Computed values

ωB97M-V//r2SCAN+rVV10 with a CCSD(T) cluster correction run on amorphous SiO2 with a surface OH concentration of 4.1 × 10¹⁴ cm⁻², etch step (*O)SiF3 + H2O(g) → *OH + SiF3(OH)(g) (H2O breaking the last Si-O back bond; once the site has reacted with 2 HF), 1.45 nm² cell, Si site starting with 1.56, 1.57 and 1.57 Å bonds to F and one 1.60 Å bond to O (remark: r2SCAN+rVV10 missed its lab check on barriers; one patch of a glass that a learned potential made; one site of one small amorphous model; the surface is metastable, as it has a lower form) finished: ΔE‡ relative to the adsorbed state = 1.27 eV, apparent activation barrier relative to the separated reactants = 0.88 eV, reverse reaction barrier with the products still adsorbed = 1.16 eV
RPBE//r2SCAN+rVV10 run on Si(100)-(2×1):H with one H on each dimer atom, etch step H2O2(g) → H2O (near the surface, with no covalent bond to it) + O (on its neighbour Si and the site's own Si), with the surface's Si-Si (the named bond) parted (the first reaction of H2O2 near the Si-Si back bond of (*Si)SiF3; once the site has reacted with 2 HF), 1.18 nm² surface cell (remark: r2SCAN+rVV10 missed its lab check on barriers; another bond may react more easily) finished: ΔE‡ relative to the adsorbed state = 0.66 eV, apparent activation barrier relative to the separated reactants = 0.79 eV, E_a,rev = 5.64 eV, overall activation barrier (maximum energy increase from any state to a subsequent one) = 0.79 eV